An O atom (bonded to 3 In at 2.03 to 2.13 Å) in amorphous oxide with a metal composition of In:Ga:Zn = 4:1:1 (no defects, quench #1) was studied in LAK on r2SCAN geometries (remark: such values missed their lab check; a learned potential made the glass), where its nuclear quadrupole coupling constant C_Q of ¹⁷O equals 4.15 MHz.
Within r²SCAN, an O atom (bonded to 1 Ga and 2 Zn at 1.82 to 1.93 Å) in gallium zinc oxide (amorphous, 2 Ga per 1 Zn) (no defects, quench #1) (remark: such values missed their lab check; a learned potential made the glass) is found to have a nuclear quadrupole coupling constant C_Q of ¹⁷O of 4.82 MHz and a quadrupolar asymmetry of 0.35.